r2SCAN+rVV10 run on film of Ru(0001) on Y2SiO5(−111) finished: interface spacing = 2.12 Å
r2SCAN+rVV10 with HSE06 band edges run on P-3m1 HfS2(0001) on top of Pmn2_1 Ag3PS4(010) finished: valence band step from Ag3PS4 to HfS2 = -1.22 eV, conduction band step from Ag3PS4 to HfS2 = -1.67 eV
r2SCAN+rVV10 run on P6_3/mmc MoS2(0001)/I4/mmm Ba4Sb2O(001) interface finished: work of separation W_sep = 0.474 J m-2, shortest distance across the interface = 3.24 Å, interfacial dipole = 0.859 eV
an estimate of the branch point (r2SCAN) run on Cd2ZnS3 [Imm2, no. 44] finished: branch-point energy E_BP above the valence-band edge = 1.48 eV
r2SCAN+rVV10 with HSE06 band edges run on Fm-3m Al(111) on Fm-3m Na2Se(111) (remark: this method failed a lab check: a barrier's change between two metals on one substrate) finished: Φ_Bn = 0.935 eV, Φ_Bp = 2.01 eV
r2SCAN+rVV10 with HSE06 band edges run on Fm-3m PrH2(111)/P4/nmm PrSF(001) (remark: this method failed a lab check: a barrier's change between two metals on one substrate; 4f levels left out) finished: Φ_Bn = -0.374 eV, Φ_Bp = 2.45 eV
r2SCAN+rVV10 run on P4/mmm TiAl(101)/P-3m1 SrMg2As2(0001) interface finished: shortest distance across the interface = 2.61 Å, interfacial dipole = 1.66 eV
HSE run on Be4OS3 [Pmn21] finished: computed lowest direct bandgap = 5.10 eV
r2SCAN+rVV10 run on P6_3/mmc BN(0001)/Fdd2 Ag2O3(110) interface finished: work of separation W_sep = 0.612 J m-2, shortest distance across the interface = 1.47 Å, interfacial dipole = -1.09 eV
r²SCAN run on Mg3Se2S(010) slab [Cmc2_1, no. 36] finished: surface energy σ = 0.54 J m-2
r2SCAN+rVV10 run on MgAl2S4/GeBi2Te4 heterobilayer finished: E_bind = 12.8 meV/Å², interlayer separation = 3.53 Å, interfacial dipole = -0.138 eV
r²SCAN run on VFeSb [F-43m, no. 216] finished: total magnetic moment per atom = 0.00 μ_B/atom
r2SCAN+rVV10 run on film of Al3Sc(111) on Ta2C(01−12) finished: work of separation W_sep = 2.90 J m-2, adhesion work (no more than twice the surface energy of the metal) = 2.90 J m-2, equilibrium wetting angle θ_eq = 21.2 deg, interface spacing = 1.95 Å
r2SCAN+rVV10 run on Pnma PtSi(100)/R32 Ni3Se2(10-11) interface finished: work of separation W_sep = 1.55 J m-2, shortest distance across the interface = 2.18 Å, contact potential difference Φ(PtSi) − Φ(Ni3Se2) = 0.535 eV
r2SCAN+rVV10 with HSE06 band edges run on Fm-3m NaCl(100) on P-4m2 Ga2AsP(001) [zincblende (100)] finished: valence band step from Ga2AsP to NaCl = -3.67 eV, conduction band step from Ga2AsP to NaCl = 1.26 eV
r²SCAN run on ZrZn2Sn [P4/mmm, no. 123] finished: cell volume per atom = 18.1 Å³ per atom
HSE06 + SOC run on Ge/SiGe (Ge content 81.25%) interface grown on Si(001) finished: conduction band step from Ge to Si0.1875Ge0.8125 = -0.0937 eV, valence band step from Si0.1875Ge0.8125 to Ge = 0.209 eV, computed energy gap of Ge = 0.455 eV, computed energy gap of Si0.1875Ge0.8125 = 0.571 eV
r2SCAN+rVV10 run on Cmcm V2B3(010)/Pm-3m FeCo(110) interface finished: work of separation W_sep = 4.65 J m-2, shortest distance across the interface = 2.29 Å, contact potential difference Φ(V2B3) − Φ(FeCo) = -0.738 eV
r2SCAN+rVV10 with HSE06 band edges run on P6_3/mmc VP(10-10)/F-43m BAs(110) (remark: this method failed a lab check: a barrier's change between two metals on one substrate) finished: Φ_Bn = 1.50 eV, Φ_Bp = 0.254 eV
r2SCAN+rVV10 with HSE06 band edges run on P-3m1 MgBr2(0001) on top of P4/nmm SnO(001) finished: valence band step from SnO to MgBr2 = -3.55 eV, conduction band step from SnO to MgBr2 = 1.67 eV
r2SCAN+rVV10 run on Pnma PtSi(011)/I4/mmm Bi2O2Te(112) interface (remark: this method failed a lab check: work of separation) finished: work of separation W_sep = 1.64 J m-2
r2SCAN+rVV10 run on I4/mcm TlInSe2(100)/I4/mmm Ba2ZnN2(110) interface finished: work of separation W_sep = 0.520 J m-2, shortest distance across the interface = 2.46 Å, interfacial dipole = 1.61 eV
r²SCAN run on CuGePSe [R3m, no. 160] finished: work of adhesion to MgO(001) (r2SCAN) = 0.08 J m-2
r²SCAN run on cubic perovskite BaPaO3 finished: formation energy from the elements = -3.45 eV per atom
HSE06 with spin-orbit coupling run on pyrochlore Bi2Sn2O7 finished: computed bandgap = 3.36 eV; vs experiment: Bi2Sn2O7 (phase not stated): optical gap 2.75 eV (Tauc plot, hydrothermal powder, UV-vis diffuse reflectance)
r2SCAN+rVV10 run on I41/a CaWO4(001) on Fm-3m PrN(100) finished: work of separation W_sep = 0.793 J m-2, shortest distance across the interface = 2.62 Å, interfacial dipole = 0.0745 eV
r2SCAN+rVV10 with HSE06 band edges run on Cmcm Sr2Ta2O7(010) on R-3c AlF3(10-14) finished: valence band step from AlF3 to Sr2Ta2O7 = 1.80 eV, conduction band step from AlF3 to Sr2Ta2O7 = -4.59 eV
r2SCAN+rVV10 run on Im-3m Mo(100)/I4/mmm Na4OI2(001) interface (remark: this method failed a lab check: work of separation) finished: work of separation W_sep = 0.747 J m-2
r2SCAN+rVV10 run on Ca2(O2)F2 [C2/m] finished: total magnetic moment per atom = 0.00 μ_B/atom
r2SCAN+rVV10 with HSE06 band edges run on P-43m Cu3TaTe4(110) on F-43m AlSb(110) finished: valence band step from AlSb to Cu3TaTe4 = -0.204 eV, conduction band step from AlSb to Cu3TaTe4 = -0.125 eV
r2SCAN+rVV10 with HSE06 band edges run on film of Ag(001) on Hf-terminated SrHfO3(010) finished: Φ_Bn = 2.56 eV
r2SCAN+rVV10 run on Ia-3 Gd2O3(110)/P-4m2 Ga2AsP(112) [zincblende (110)] interface finished: work of separation W_sep = 1.54 J m-2, shortest distance across the interface = 1.89 Å, interfacial dipole = -2.74 eV